[r2SCAN+rVV10] adsorbate-free Si(100) with buckled Si-Si dimers in a p(2×2) arrangement, surface Si atom (bonded to 3 Si, and to F of the adsorbate; 0.6 Å below the adsorbate-free surface's top heavy atom) beside intact adsorbed CH3F, adsorbed at an areal density of 0.85/nm²: shortest bond length Si-Si = 2.35 Å, longest bond length Si-Si = 2.38 Å, bond length Si-F (to the adsorbate) = 2.03 Å